Compound	Symmetry	measured	Method	Result
tetragonal As3GaIn2	I-4m2, no. 119	-	r2SCAN+rVV10 shifted to the HSE06 gap	refractive index at long wavelengths 3.43; electronic permittivity 11.7; refractive index at 589 nm 3.92; birefringence at long wavelengths 0.029; birefringence at 589 nm 0.011; onset of direct absorption at 1 per μm 0.69 eV
monoclinic Ag2BiCl5	C2/c, no. 15	-	r2SCAN shifted to the HSE06 gap with spin–orbit coupling	refractive index at long wavelengths 2.16; electronic permittivity 4.65; refractive index at 589 nm 2.32; birefringence at long wavelengths 0.077; birefringence at 589 nm 0.098; onset of direct absorption at 1 per μm 2.61 eV
orthorhombic Al5Po3Sb3	Pmm2, no. 25	-	r2SCAN shifted to the HSE06 gap with spin–orbit coupling	refractive index at long wavelengths 3.24; electronic permittivity 10.5; refractive index at 589 nm 3.86; birefringence at long wavelengths 0.011; birefringence at 589 nm 0.422; onset of direct absorption at 1 per μm 0.93 eV
tetragonal BrF4Pb2Tl	P4/mmm, no. 123	-	r2SCAN shifted to the HSE06 gap	refractive index at long wavelengths 1.97; electronic permittivity 3.87; refractive index at 589 nm 2.03; birefringence at long wavelengths 0.054; birefringence at 589 nm 0.063; Abbe number 21
Fe2PdCl8	C2/m	-	r2SCAN+U+rVV10 shifted to the HSE06 gap	refractive index at long wavelengths 1.93; electronic permittivity 3.72; refractive index at 589 nm 2.02; birefringence at long wavelengths 0.192; birefringence at 589 nm 0.240; Abbe number 12
orthorhombic C20H10N4O4	Cmce, no. 64	-	r2SCAN+rVV10 shifted to the HSE06 gap	refractive index at long wavelengths 1.86; electronic permittivity 3.45; refractive index at 589 nm 1.92; birefringence at long wavelengths 0.372; birefringence at 589 nm 0.423; onset of direct absorption at 1 per μm 3.41 eV
tetragonal Ba2BeN2	I4/mmm, no. 139	-	r2SCAN shifted to the HSE06 gap	refractive index at long wavelengths 2.34; electronic permittivity 5.45; refractive index at 589 nm 2.81; birefringence at long wavelengths 0.253; birefringence at 589 nm 0.734; onset of direct absorption at 1 per μm 2.03 eV
orthorhombic HN2P	P2_12_12_1, no. 19	-	r2SCAN shifted to the HSE06 gap	refractive index at long wavelengths 1.86; electronic permittivity 3.44; refractive index at 589 nm 1.88; birefringence at long wavelengths 0.074; birefringence at 589 nm 0.078; Abbe number 52
orthorhombic Al2CaF9K	C222_1, no. 20	-	r2SCAN shifted to the HSE06 gap	refractive index at long wavelengths 1.39; electronic permittivity 1.94; refractive index at 589 nm 1.40; birefringence at long wavelengths 0.002; birefringence at 589 nm 0.002; Abbe number 130
tetragonal Ba2OPo	P4/nmm, no. 129	-	r2SCAN+rVV10 shifted to the HSE06 gap	refractive index at long wavelengths 2.31; electronic permittivity 5.34; refractive index at 589 nm 2.49; birefringence at long wavelengths 0.076; birefringence at 589 nm 0.137; onset of direct absorption at 1 per μm 2.60 eV
orthorhombic CaCu2O4	Pmna, no. 53	-	r2SCAN shifted to the HSE06 gap	refractive index at long wavelengths 2.39; electronic permittivity 5.70; refractive index at 589 nm 2.63; birefringence at long wavelengths 0.544; birefringence at 589 nm 0.719; onset of direct absorption at 1 per μm 2.70 eV
AlH3	Pnnm	-	r2SCAN shifted to the HSE06 gap	refractive index at long wavelengths 1.88; electronic permittivity 3.54; refractive index at 589 nm 1.93; birefringence at long wavelengths 0.051; birefringence at 589 nm 0.057; Abbe number 25
Ba3NpN4	Pmn21	-	r2SCAN shifted to the HSE06 gap	refractive index at long wavelengths 2.54; electronic permittivity 6.45; refractive index at 589 nm 2.84; birefringence at long wavelengths 0.125; birefringence at 589 nm 0.131; onset of direct absorption at 1 per μm 2.18 eV
orthorhombic BrN3Pr6S4	Pnma, no. 62	-	r2SCAN shifted to the HSE06 gap	refractive index at long wavelengths 2.49; electronic permittivity 6.18; refractive index at 589 nm 2.66; birefringence at long wavelengths 0.043; birefringence at 589 nm 0.062; onset of direct absorption at 1 per μm 2.50 eV
orthorhombic BeCsH4K	Cmcm, no. 63	-	r2SCAN shifted to the HSE06 gap	refractive index at long wavelengths 1.62; electronic permittivity 2.62; refractive index at 589 nm 1.65; birefringence at long wavelengths 0.025; birefringence at 589 nm 0.030; Abbe number 29
cubic Al2Te4Zn	Fd-3m, no. 227	-	r2SCAN shifted to the HSE06 gap with spin–orbit coupling	refractive index at long wavelengths 3.09; electronic permittivity 9.57; refractive index at 589 nm 3.47; onset of direct absorption at 1 per μm 1.43 eV; calculated onset above band gap 0.48 eV; onset of direct absorption at 10 per μm 2.70 eV
Ga4SnO8	C2/m	-	r2SCAN shifted to the HSE06 gap	refractive index at long wavelengths 1.84; electronic permittivity 3.37; refractive index at 589 nm 1.86; birefringence at long wavelengths 0.046; birefringence at 589 nm 0.045; Abbe number 42
monoclinic Cl4In	C2/m, no. 12	-	r2SCAN+rVV10 shifted to the HSE06 gap	refractive index at long wavelengths 1.68; electronic permittivity 2.84; refractive index at 589 nm 1.71; birefringence at long wavelengths 0.087; birefringence at 589 nm 0.091; Abbe number 40
orthorhombic B2HfNi5O10	Pnma, no. 62	-	r2SCAN+U shifted to the HSE06 gap	refractive index at long wavelengths 1.94; electronic permittivity 3.78; refractive index at 589 nm 1.98; birefringence at long wavelengths 0.045; birefringence at 589 nm 0.050; Abbe number 40
Cs2Hg3I8·H2O	Cm	-	r2SCAN shifted to the HSE06 gap with spin–orbit coupling	refractive index at long wavelengths 2.13; electronic permittivity 4.52; refractive index at 589 nm 2.32; birefringence at long wavelengths 0.131; birefringence at 589 nm 0.168; onset of direct absorption at 1 per μm 2.38 eV
trigonal AgF6NaPd	P-31c, no. 163	-	r2SCAN shifted to the HSE06 gap	refractive index at long wavelengths 2.11; electronic permittivity 4.46; refractive index at 589 nm 2.78; birefringence at long wavelengths 0.019; birefringence at 589 nm 0.153; onset of direct absorption at 1 per μm 2.33 eV
monoclinic CeCl6K2Tl	P2_1/c, no. 14	-	r2SCAN+U shifted to the HSE06 gap	refractive index at long wavelengths 1.61; electronic permittivity 2.60; refractive index at 589 nm 1.63; birefringence at long wavelengths 0.012; birefringence at 589 nm 0.013; Abbe number 52
monoclinic Ba2NaNpO6	C2/m, no. 12	-	r2SCAN shifted to the HSE06 gap with spin–orbit coupling	refractive index at long wavelengths 1.98; electronic permittivity 3.91; refractive index at 589 nm 2.03; birefringence at long wavelengths 0.021; birefringence at 589 nm 0.022; Abbe number 20
rhombohedral Li3S8Tb3Zr	R-3m, no. 166	-	r2SCAN shifted to the HSE06 gap	refractive index at long wavelengths 2.41; electronic permittivity 5.79; refractive index at 589 nm 2.57; birefringence at long wavelengths 0.152; birefringence at 589 nm 0.196; onset of direct absorption at 1 per μm 2.84 eV
monoclinic CuMg2O8V2	P2_1/c, no. 14	-	r2SCAN shifted to the HSE06 gap	refractive index at long wavelengths 2.01; electronic permittivity 4.02; refractive index at 589 nm 2.05; birefringence at long wavelengths 0.125; birefringence at 589 nm 0.139; Abbe number 29
monoclinic KNbS4	C2/c, no. 15	-	r2SCAN+rVV10 shifted to the HSE06 gap	refractive index at long wavelengths 2.59; electronic permittivity 6.71; refractive index at 589 nm 2.92; birefringence at long wavelengths 0.348; birefringence at 589 nm 0.827; onset of direct absorption at 1 per μm 1.65 eV
Ba5(PO4)3F	P63/m	refractive index = 1.665 (at 589 nm, along c)	r2SCAN shifted to the HSE06 gap	refractive index at long wavelengths 1.67; electronic permittivity 2.77; refractive index at 589 nm 1.68; birefringence at long wavelengths 0.002; birefringence at 589 nm 0.002; Abbe number 68
hexagonal Cl3CoTl	P6_3/mmc, no. 194	-	r2SCAN+U shifted to the HSE06 gap	refractive index at long wavelengths 1.93; electronic permittivity 3.72; refractive index at 589 nm 1.97; birefringence at long wavelengths 0.004; birefringence at 589 nm 0.004; Abbe number 30
SrCaFe(PO4)2	P-1	-	r2SCAN+U shifted to the HSE06 gap	refractive index at long wavelengths 1.69; electronic permittivity 2.87; refractive index at 589 nm 1.71; birefringence at long wavelengths 0.022; birefringence at 589 nm 0.024; Abbe number 60
Si clathrate V	-	Si (cubic, Fd-3m): electronic permittivity = 11.7; Si (diamond, Fd-3m): refractive index = 3.45 (298 K)	r2SCAN shifted to the HSE06 gap	refractive index at long wavelengths 3.03; electronic permittivity 9.16; refractive index at 589 nm 3.38; birefringence at long wavelengths 0.012; birefringence at 589 nm 0.021; onset of direct absorption at 1 per μm 2.45 eV
triclinic Br8Hg2KV	P-1, no. 2	-	r2SCAN+rVV10 shifted to the HSE06 gap	refractive index at long wavelengths 1.99; electronic permittivity 3.96; refractive index at 589 nm 2.07; birefringence at long wavelengths 0.188; birefringence at 589 nm 0.215; onset of direct absorption at 1 per μm 2.54 eV
SrAl2O4	P21	refractive index = 1.663 (at 589 nm, greatest principal value)	r2SCAN shifted to the HSE06 gap	refractive index at long wavelengths 1.63; electronic permittivity 2.65; refractive index at 589 nm 1.64; birefringence at long wavelengths 0.010; birefringence at 589 nm 0.009; Abbe number 61